Compound & Symmetry & Functional & Cell volume per atom [Å3/atom] \\
\hline
Na$_{2}$Mg$_{2}$Zr$_{8}$Cd$_{3}$N$_{4}$ & P3m1 & r²SCAN & 19.4 \\